Calculated properties

Q: What does r2SCAN+rVV10 give for orthorhombic CuGdBaTe3 (space group No. 63)?
A: The Curie Weiss temperature is -3.5 K.

Q: What does r2SCAN meta-GGA give for trigonal Pt2Co (space group No. 164)?
A: The field gradient Vzz (Co) is 2.77 ×10²¹ V/m², the field gradient's asymmetry (Co) is 0.00, the quadrupole coupling size (Co) is 28.1 MHz and the highest NQR line (Co) is 6.03 MHz.

Task: estimate the r2SCAN+rVV10 result for rhombohedral AuLiCsSb (space group No. 160).
Answer: field gradient Vzz (Cs) -9.47 ×10²¹ V/m², field gradient's asymmetry (Cs) 0.00, quadrupole coupling size (Cs) 0.786 MHz, highest NQR line (Cs) 0.168 MHz, field gradient Vzz (Li) 0.25 ×10²¹ V/m² and field gradient's asymmetry (Li) 0.00

Q: What does r2SCAN+U shifted to the HSE06 gap give for tetragonal AlFeMgO4 (space group No. 91)?
A: The refractive index at 589 nm (across c) is 1.94 and the refractive index at 589 nm (along c) is 1.93.

Q: What does r2SCAN+rVV10 give for hexagonal PtBaSb (space group No. 187)?
A: The plasma frequency is 4.37 eV, the rms Fermi velocity is 6.04 ×10⁵ m/s, the resistivity times mean free path is 17.9 ×10⁻¹⁶ Ω m², the lowest plasma frequency is 1.66 eV, the highest plasma frequency is 5.23 eV and the resistivity times mean free path along best axis is 13.2 ×10⁻¹⁶ Ω m².

Q: What does r2SCAN+rVV10 give for orthorhombic GaSr2SbTe5 (space group No. 36)?
A: The volume is 32.8 Å³ per atom.

Q: What does r2SCAN+rVV10 give for monoclinic CH6MnN10 (space group No. 14)?
A: The largest spin moment within a sphere is 4.03 μB and the best other order less best altermagnet is -48 meV per magnetic atom.

Task: estimate the r2SCAN meta-GGA result for cubic AlTi3O (space group No. 221).
Answer: states at the Fermi level per eV per atom of its element (Ti 3d) 1.47, states at the Fermi level per eV per atom of its element (Al 3p) 0.13 and states at the Fermi level per eV per atom of its element (O 2p) 0.096

Q: What does r2SCAN meta-GGA give for orthorhombic Ca3N2 (calcium nitride) (space group No. 60)?
A: The mean Bader basin volume (Ca) is 13.9 Å³ and the mean Bader basin volume (N) is 22.6 Å³.

Q: What does r2SCAN+rVV10 give for orthorhombic GaCdRb2Sb2 (space group No. 72)?
A: The field gradient Vzz (Ga) is 1.00 ×10²¹ V/m², the field gradient's asymmetry (Ga) is 0.14, the quadrupole coupling size (Ga) is 4.15 MHz, the highest NQR line (Ga) is 2.08 MHz, the field gradient Vzz (Sb) is -10.0 ×10²¹ V/m² and the field gradient's asymmetry (Sb) is 0.49.

Task: estimate the r2SCAN+rVV10 result for KYCdTe3 (space group Cmcm).
Answer: volume 33.8 Å³ per atom

Task: estimate the r2SCAN+U+rVV10 result for orthorhombic VCs2Cl3F (space group No. 71).
Answer: nearest neighbours (V–F) 2.13 Å, nearest neighbours (V–Cl) 2.52 Å and nearest neighbours (Cs–Cl) 3.33 Å

Task: estimate the r2SCAN meta-GGA result for tetragonal Fe2Cu2Ba3O5Se2 (space group No. 139).
Answer: formation energy -1.90 eV per atom

Task: estimate the r2SCAN meta-GGA result for orthorhombic AlZr4C2 (space group No. 63).
Answer: electrons per atom (filled shells, Zr 4d) 2.9, band centre from the Fermi level (filled shells, Zr 4d) -2.13 eV, electrons per atom (filled shells, Al 3p) 2.4, band centre from the Fermi level (filled shells, Al 3p) -1.80 eV, electrons per atom (filled shells, C 2p) 3.3 and band centre from the Fermi level (filled shells, C 2p) -2.79 eV

Task: estimate the r2SCAN meta-GGA result for Sc2RhAl3 (space group P63/mmc).
Answer: colour CIELAB (L*) 79, colour CIELAB (a*) 1, colour CIELAB (b*) 10 and colour CIELAB (C*) 10

Q: What does r2SCAN meta-GGA give for monoclinic Zn11IrLa (space group No. 12)?
A: The electrons per atom (filled shells, Zn 3d) is 10 and the band centre from the Fermi level (filled shells, Zn 3d) is -7.65 eV.

Task: estimate the r2SCAN+U+rVV10 result for tetragonal Rb2MnCl4 (rubidium tetrachloromanganate(II)) (space group No. 139).
Answer: largest spin moment within a sphere 4.45 μB
In experiments on it, the ordered moment is 4.4 μB (tetragonal, for Mn, 4.2 K).

Q: What does r2SCAN meta-GGA give for monoclinic Zn11NiCa (space group No. 12)?
A: The states at the Fermi level per eV per atom of its element (Ca 3d) is 0.81, the states at the Fermi level per eV per atom of its element (Ni 3d) is 0.63 and the states at the Fermi level per eV per atom of its element (Zn 3d) is 0.009.

Q: What does r2SCAN meta-GGA give for rhombohedral HgSrO2 (space group No. 166)?
A: The electron mass (in the ab plane) is 0.96 m_e and the electron mass (along c) is 0.36 m_e.

Task: estimate the r2SCAN meta-GGA result for tetragonal Ga2Rh4FeMg (space group No. 123).
Answer: resistivity times mean free path along worst axis 30.6 ×10⁻¹⁶ Ω m² and spin polarisation of current 40 %

Q: What does r2SCAN+U give for monoclinic CrMnY2O6 (space group No. 14)?
A: The elastic constant (C44) is 103 GPa, the elastic constant (C55) is 114 GPa, the elastic constant (C66) is 87.6 GPa, the elastic constant (C15) is -0.3 GPa, the elastic constant (C25) is -2.1 GPa and the elastic constant (C35) is 3.1 GPa.

Q: What does r2SCAN+rVV10 shifted to the HSE06 gap give for tetragonal HfNa4Te4 (space group No. 121)?
A: The refractive index at 589 nm (across c) is 2.30 and the refractive index at 589 nm (along c) is 2.28.

Task: estimate the r2SCAN meta-GGA result for rhombohedral OsNa4H6 (space group No. 167).
Answer: electron mass (in the ab plane) 0.70 m_e and electron mass (along c) 0.64 m_e

Task: estimate the r2SCAN meta-GGA result for rhombohedral Ti4C3P (space group No. 166).
Answer: volume 11.4 Å³ per atom